Calculated properties

RbBC₄N₄ in I4₁/a, no. 88, germanium replacing boron, 1 in every 4 substituted | BEEF-vdW (remark: doubtful: it includes the strain energy of another functional's geometry) | energy of substitution 4.48 eV
BaAu₄Bi in F-43m, no. 216, platinum replacing gold, 1 in every 16 substituted | rev-vdW-DF2 (remark: doubtful: it includes the strain energy of another functional's geometry) | energy of substitution 0.32 eV
WMoRu₅Co in Amm2, no. 38, palladium replacing cobalt, 1 in every 4 substituted | r²SCAN | energy of substitution -0.32 eV
V7Pt in I4/mmm, W substituting for V (next to 4 Pt and 10 V), 1 in 28 | r²SCAN | energy of substitution 0.16 eV
Zr₃GeSi in C2/m, no. 12, tin replacing silicon, 1 in every 6 substituted | HSE | energy of substitution 1.25 eV
Y₄SnPTe₂ in P2/m, no. 10, iodine replacing tellurium (site 1 of 2), 1 in every 8 substituted | GGA-PBEsol | energy of substitution 0.39 eV
Sc₂InAlN₄ in Cmmm, no. 65, hafnium replacing scandium, 1 in every 8 substituted | HSE (remark: doubtful: it includes the strain energy of another functional's geometry) | energy of substitution 0.65 eV
Nb2AlC MAX phase in P63/mmc, Pd substituting for Nb, 1 in 16 | HSE | energy of substitution 2.20 eV
UReB₄ in Cmmm, no. 65, niobium replacing uranium, 1 in every 4 substituted | GGA-PBEsol | energy of substitution 1.29 eV
LaPtAs in P63/mmc, Ge substituting for As, 1 in 12 | r²SCAN | energy of substitution 0.72 eV
In8As3Sb5 in Cm, S substituting for As (site 2 of 3), 1 in 9 | GGA-PBEsol (remark: doubtful) | energy of substitution -0.30 eV
La₆BiSb₃Te₂ in P-1, no. 2, potassium replacing lanthanum (next to 1 Bi, 3 Sb and 2 Te), 1 in every 18 substituted | HSE | energy of substitution 1.78 eV